Computed values

According to r2SCAN+D3(BJ), CdClI (P21/m) (+1.2% uniaxial strain along [001]) has a calculated minimum direct band gap of 2.926 eV. According to LDA, C8H18N2Te4 (C2/m) (+1.5% biaxial strain in the (100) plane) has a calculated minimum direct band gap of 1.033 eV. According to DD-r2SCANH, AgAlIBr3 (P1) has a calculated minimum direct band gap of 5.695 eV. According to optB86b-vdW, Ca3CdNb2O9 (P-3m1, No. 164) (using the Ca3FeNb2O9 cell parameters) has a calculated minimum direct band gap of 2.776 eV. According to HSE06+D3(BJ), C4H20B4Cl2N2O6 (P-1) (at 3 GPa) has a calculated minimum direct band gap of 5.334 eV, a Hill-averaged shear modulus GH of 9.21 GPa, a polycrystalline Young's modulus (Hill) of 25.03 GPa and a Poisson's ratio (Voigt–Reuss–Hill average) of 0.359. According to LDA, LiLa2AgO2S2 (P-4m2, No. 115) has a calculated minimum direct band gap of 2.194 eV. At the DD-RSH-CAM level, CO2 (P42/mnm) shows a calculated minimum direct band gap of 12.83 eV. At the evGW0@r2SCAN level, monoclinic Bi2O3 shows a calculated minimum direct band gap of 3.599 eV. In experiments on Bi2O3 (β, tetragonal, P-421c), the band gap is 2.58 eV.